- ZrTi2Si [Cmcm]: DFT (r2SCAN) Bader partial charge averaged over Zr sites 0.89 e, Bader partial charge averaged over Ti sites 0.66 e, Bader partial charge averaged over Si sites -2.21 e
- Mg3Pd12Bi [P4/mmm]: DFT (r2SCAN) Bader partial charge averaged over Mg sites 1.62 e, Bader partial charge averaged over Pd sites -0.47 e, Bader partial charge averaged over Bi sites 0.73 e
- ErTlSe$_{2}$ [R-3m, rhombohedral]: r2SCAN+rVV10 Bader partial charge averaged over Tl sites 0.58 e, Bader partial charge averaged over Er sites 1.89 e, Bader partial charge averaged over Se sites -1.23 e
- AgKSeF$_{6}$ [P312, trigonal]: DFT (r2SCAN) Bader partial charge averaged over K sites 0.92 e, Bader partial charge averaged over Ag sites 0.81 e, Bader partial charge averaged over Se sites 2.33 e, Bader partial charge averaged over F sites -0.68 e
- Bi$_{2}$NiSc$_{4}$ [I4/mcm, tetragonal]: DFT (r2SCAN) Bader partial charge averaged over Sc sites 1.42 e, Bader partial charge averaged over Ni sites -2.36 e, Bader partial charge averaged over Bi sites -1.66 e
- Bi$_{2}$BaO$_{4}$ [R-3m, rhombohedral]: r2SCAN+rVV10 Bader partial charge averaged over Ba sites 1.60 e, Bader partial charge averaged over Bi sites 1.75 e, Bader partial charge averaged over O sites -1.28 e
- C$_{11}$H$_{16}$N$_{6}$O$_{6}$ [P-1, triclinic]: r2SCAN+rVV10 Bader partial charge averaged over C sites 0.77 e, Bader partial charge averaged over H sites 0.44 e, Bader partial charge averaged over O sites -1.26 e, Bader partial charge averaged over N sites -1.34 e
- Pt7Cu3 [C2/m]: DFT (r2SCAN) Bader partial charge averaged over Pt sites -0.20 e, Bader partial charge averaged over Cu sites 0.46 e
- AgCu$_{10}$Ca [Pmmm, orthorhombic]: DFT (r2SCAN) Bader partial charge averaged over Ca sites 1.40 e, Bader partial charge averaged over Cu sites -0.15 e, Bader partial charge averaged over Ag sites 0.06 e
- Ni$_{12}$Er$_{2}$P$_{7}$ [P-6, hexagonal]: DFT (r2SCAN) Bader partial charge averaged over Er sites 1.65 e, Bader partial charge averaged over Ni sites 0.10 e, Bader partial charge averaged over P sites -0.65 e
- FeRhPd2 [P4mm]: DFT (r2SCAN) Bader partial charge averaged over Fe sites 0.73 e, Bader partial charge averaged over Rh sites -0.32 e, Bader partial charge averaged over Pd sites -0.20 e
- NiBaAs [Pnma, orthorhombic]: r2SCAN+rVV10 Bader partial charge averaged over Ba sites 1.25 e, Bader partial charge averaged over Ni sites -0.16 e, Bader partial charge averaged over As sites -1.09 e
- Zn$_{5}$Ag$_{7}$Sr [Imm2, orthorhombic]: DFT (r2SCAN) Bader partial charge averaged over Sr sites 1.39 e, Bader partial charge averaged over Ag sites -0.26 e, Bader partial charge averaged over Zn sites 0.09 e
- ZnLa$_{2}$As$_{4}$ [I-4m2, tetragonal]: DFT (r2SCAN) Bader partial charge averaged over La sites 1.63 e, Bader partial charge averaged over Zn sites 0.40 e, Bader partial charge averaged over As sites -0.91 e
- SnAu$_{2}$La$_{5}$ [I4/mcm, tetragonal]: DFT (r2SCAN) Bader partial charge averaged over La sites 1.15 e, Bader partial charge averaged over Au sites -1.87 e, Bader partial charge averaged over Sn sites -2.02 e
- BiY$_{2}$As [P6$_{3}$/mmc, hexagonal]: r2SCAN+rVV10 Bader partial charge averaged over Y sites 1.75 e, Bader partial charge averaged over Bi sites -1.60 e, Bader partial charge averaged over As sites -1.90 e
- AlMgY$_{2}$ [Fm-3m, cubic]: DFT (r2SCAN) Bader partial charge averaged over Y sites 1.22 e, Bader partial charge averaged over Mg sites 0.24 e, Bader partial charge averaged over Al sites -2.68 e
- Bi$_{2}$ZnMgRb$_{2}$ [Ibam, orthorhombic]: r2SCAN+rVV10 Bader partial charge averaged over Rb sites 0.71 e, Bader partial charge averaged over Mg sites 1.50 e, Bader partial charge averaged over Zn sites 0.25 e, Bader partial charge averaged over Bi sites -1.58 e
- half-Heusler PtGdSb: DFT (r2SCAN) Bader partial charge averaged over Gd sites 1.63 e, Bader partial charge averaged over Pt sites -1.37 e, Bader partial charge averaged over Sb sites -0.26 e
- Ba3Pb5 [Cmcm]: DFT (r2SCAN) Bader partial charge averaged over Ba sites 1.19 e, Bader partial charge averaged over Pb sites -0.71 e
- SnIn$_{3}$Y$_{2}$ [Pmm2, orthorhombic]: DFT (r2SCAN) Bader partial charge averaged over Y sites 1.39 e, Bader partial charge averaged over In sites -0.63 e, Bader partial charge averaged over Sn sites -0.89 e
- Mg$_{5}$YCa$_{2}$ [I4/mmm, tetragonal]: DFT (r2SCAN) Bader partial charge averaged over Ca sites 1.20 e, Bader partial charge averaged over Y sites 0.69 e, Bader partial charge averaged over Mg sites -0.62 e
- Y3Mg3PtCuZn [P-6]: DFT (r2SCAN) Bader partial charge averaged over Y sites 1.55 e, Bader partial charge averaged over Mg sites 1.28 e, Bader partial charge averaged over Pt sites -3.15 e, Bader partial charge averaged over Cu sites -3.05 e, Bader partial charge averaged over Zn sites -2.29 e
- V3W2 [C2/m]: DFT (r2SCAN) Bader partial charge averaged over V sites 0.60 e, Bader partial charge averaged over W sites -0.90 e